DFT results

SG4 gives MgTaN2 (I41/amd) a ΔH_f of -1.17 eV/atom.
DFT-r2SCAN gives VPdGeSi (#31) a ΔH_f of -0.23 eV/atom.
OFR2 predicts that LaRuRh2B (P4/mmm) has a ΔH_f of -0.49 eV/atom.
DFT-HSE06 gives Hg8S3Se5 (#160) a ΔH_f of -0.28 eV/atom.
BLYP predicts that NaAgCdSnS4 (#82) has a ΔH_f of -0.64 eV/atom.
optB86b-vdW gives BeAg2SnTe3Se (#1) (remark: doubtful: it includes the strain energy of another functional's geometry) a ΔH_f of -0.18 eV/atom.
DFT-HSE06 predicts that HfTiMoPd (#216) has a ΔH_f of -0.41 eV/atom.
SOGGA gives CdZn2STe2 (C222) a ΔH_f of -0.30 eV/atom.